First-principles data

tetragonal RhSrGe2Si (No. 107), neutral germanium vacancy, 25-atom cell
functional: r2SCAN meta-GGA
density of electronic states g(E) within roughly 0.4 eV on either side of the Fermi level: 0.405 states/eV per atom

Hf2ZrC3 (P-3m1)
functional: r²SCAN+SOC
density of electronic states g(E) within roughly 0.4 eV on either side of the Fermi level: 0.126 states/eV per atom

tetragonal Rh4YSi2 (No. 136)
functional: DFT-LDA
density of electronic states g(E) within roughly 0.4 eV on either side of the Fermi level: 0.665 states/eV per atom

hexagonal In2Pt3 (No. 194), silver substitutional on platinum, 1 in 24
functional: r2SCAN meta-GGA
density of electronic states g(E) within roughly 0.4 eV on either side of the Fermi level: 0.215 states/eV per atom

trigonal Al3Pt2 (No. 164), tungsten substitutional on platinum, 1 in 18
functional: r²SCAN-L
density of electronic states g(E) within roughly 0.4 eV on either side of the Fermi level: 0.296 states/eV per atom

Ta4InC2As (P-6m2), neutral As vacancy, 32-atom cell
functional: r2SCAN meta-GGA
density of electronic states g(E) within roughly 0.4 eV on either side of the Fermi level: 0.383 states/eV per atom

orthorhombic Ga4Cu5Mg2 (No. 69), neutral copper vacancy (site 3 of 3), 33-atom cell
functional: DFT-LDA
density of electronic states g(E) within roughly 0.4 eV on either side of the Fermi level: 0.276 states/eV per atom

tetragonal tungsten digermanide (No. 139), platinum substitutional on tungsten, 1 in 9
functional: revTPSS
density of electronic states g(E) within roughly 0.4 eV on either side of the Fermi level: 0.267 states/eV per atom